Task: estimate the HSE06-D3(BJ)//r2SCAN+rVV10 result for the reaction O-H* + O-La(C5H5)2* → (O)2La(C5H5)* + CpH (later ligand exchange; following O-H* + LaCp3 → O-La(C5H5)2* + CpH; the grafted La is bonded to one O and two OH of the surface) on amorphous SiO2 with 4.1 OH per nm² (1.45 nm² cell) (remark: not checked against measurements; one patch of a glass that a learned potential made).
Answer: reaction energy to the separated products 0.89 eV, surface reaction energy before desorption of the gaseous product 0.02 eV and energy cost of releasing the product molecule from the surface into the gas phase 0.87 eV

Q: What does RPBE//rev-vdW-DF2 give for the elementary step CHCHCHCHCHC* → CCHCHCHCHC* + H* at the Al/Ru-terminated (110) surface of RuAl (remark: not checked against measurements)?
A: The reaction energy for separately adsorbed reactants and products is -0.28 eV.

Q: What does RPBE//rev-vdW-DF2 give for RhCl2* → RhCl* + Cl* on Rh(100) (remark: this method puts whole depositions too far uphill)?
A: The reaction energy for separately adsorbed reactants and products is -0.45 eV.

Task: estimate the optB88-vdW//rev-vdW-DF2 result for the reaction RuO(cymene)* → RuO* + cymene* on Ru(10-11) (cymene: p-cymene) (remark: this method puts whole depositions too far uphill; an adsorbate's ring lies on the surface, and has nearly left its metal).
Answer: reaction energy for separately adsorbed reactants and products -0.38 eV

Q: What does r2SCAN+rVV10//rev-vdW-DF2 give for AlH(CH3)2* → Al(CH3)2* + H* on Al/Ni-terminated NiAl(110) with 1.2 iPr-dad per nm² (1.64 nm² cell, iPr-dad: 1,4-diisopropyl-1,4-diazabutadiene) (remark: this method puts whole depositions too far uphill)?
A: The reaction energy for separately adsorbed reactants and products is -0.23 eV.

Q: What does r2SCAN+rVV10//rev-vdW-DF2 give for the dissociation of adsorbed WO2F2 into adsorbed WO2F and F on O-covered, Si-terminated tetragonal WSi2(112) (4.8 O nm⁻²) (A = 1.24 nm²) (remark: this method puts whole depositions too far uphill; the surface itself rearranges)?
A: The reaction energy for separately adsorbed reactants and products is -0.53 eV.

Task: estimate the rev-vdW-DF2//r2SCAN+rVV10 result for the reaction Si-H* + Ti(NMe2)4 → Si-Ti(NMe2)3* + HNMe2 (ligand exchange on a hydrogen-ended surface) on Si(110), with one H on each top Si atom (1.25 nm² cell) (remark: not checked against measurements).
Answer: E(separated products) − E(separated reactants) 0.09 eV

Q: What does HSE06-D3(BJ)//r2SCAN+rVV10 give for the ligand transfer F* + BCl3 → Cl* + BFCl2, which hands Cl to a top Ga atom (originally bonded to 5 F; already with 2 Cl in place of as many F) on GaF3(01-12) at its fivefold site (cell area 2.01 nm²) (remark: not checked against measurements; other bonds change too)?
A: The E_rxn, isolated reactants to isolated products is -0.08 eV, the energy of the adsorbed product state with respect to the separated reactants is -0.76 eV and the reaction energy of the product desorption step is 0.68 eV.

Q: What does HSE06-D3(BJ)//r2SCAN+rVV10 give for the etch step (*N)2(*NH)SiF + HF(g) + HF(g) → (*N)2SiF2 + *NH2 + HF(g) (HF breaking the Si-N back bond (to *NH), with a second HF as the proton's relay) on amorphous Si3N4 slab bearing 4.3 NH2 and 4.3 NH per square nanometer of surface (central Si with r(Si–F) = 1.61 Å and r(Si–N) = 1.70, 1.78, 1.82 Å before reaction, scissile bond 1.70 Å, A_cell = 1.16 nm²) (remark: not checked against measurements; its edge-sharing tetrahedra may be unusually reactive; one patch of a glass that a learned potential made; one site of one small amorphous model; the path runs on past a lower adduct; the surface is metastable, as it has a lower form)?
A: The E(separated products) − E(separated reactants) is 1.31 eV, the energy change on forming the adsorbed products from the separated reactants is 0.69 eV and the energy required to desorb the volatile reaction product is 0.62 eV.

Q: What does r2SCAN+rVV10//rev-vdW-DF2 give for the reaction TaCp(NH)* → Ta(NH)* + (Cp)* on N-terminated ε-TaN(10-11) (remark: this method puts whole depositions too far uphill)?
A: The reaction energy for separately adsorbed reactants and products is 0.78 eV.

Q: What does optB88-vdW//rev-vdW-DF2 give for the dissociation of adsorbed MoCl5 into adsorbed MoCl4 and Cl on I-covered, Si-terminated tetragonal MoSi2(112) (5.6 I nm⁻²) (A = 1.24 nm²) (remark: this method puts whole depositions too far uphill; the surface itself rearranges; the layer rearranges into a higher form than its reference, and a lower one may exist; the search may have missed a lower arrangement of the layer)?
A: The reaction energy for separately adsorbed reactants and products is 0.14 eV.

Q: What does RPBE//rev-vdW-DF2 give for Hhfac* → hfac* + H* on the Ir(100) surface (Hhfac: hexafluoroacetylacetone (enol), hfac: hexafluoroacetylacetonate) (remark: not checked against measurements)?
A: The reaction energy for separately adsorbed reactants and products is -0.18 eV.

Q: What does r2SCAN+rVV10//rev-vdW-DF2 give for the reaction Cu(cyclo[CCHCHCHCH])(P(CH3)3)* → Cu(P(CH3)3)* + cyclo[CCHCHCHCH]* on Al/Cu-terminated θ-CuAl2(101) (remark: this method puts whole depositions too far uphill)?
A: The reaction energy for separately adsorbed reactants and products is -0.59 eV.

Task: estimate the rev-vdW-DF2 result for the step in which adsorbed Ti(CH3)Cl3 and adsorbed H react to give adsorbed TiCl3 and adsorbed CH4 on Si/Ti-terminated Ti5Si3(0001) (remark: this method puts whole depositions too far uphill; the program warned about an electronic state).
Answer: reaction energy for separately adsorbed reactants and products -0.10 eV

Task: estimate the RPBE//rev-vdW-DF2 result for the elementary step CH3N(CH3)CH2CH2N* → CH3N(CH2)CH2CH2N* + H* at the Co/Si-terminated (110) surface of CoSi2 (remark: not checked against measurements).
Answer: reaction energy for separately adsorbed reactants and products 0.35 eV

Task: estimate the rev-vdW-DF2 result for the SiHI2–H bond-breaking step SiH2I2* → SiHI2* + H* on Si-terminated TaSi2(10-12) with 7.9 CH3O nm⁻² preadsorbed (A = 1.53 nm²) (remark: not checked against measurements; the surface itself rearranges; the layer rearranges into a lower form than its reference; an adsorbed state may be short-lived; it may split as it lands; the layer has a lower arrangement that the search missed; the search may have missed a lower arrangement of the layer; may include a further rebuilding of the surface).
Answer: reaction energy for separately adsorbed reactants and products -0.07 eV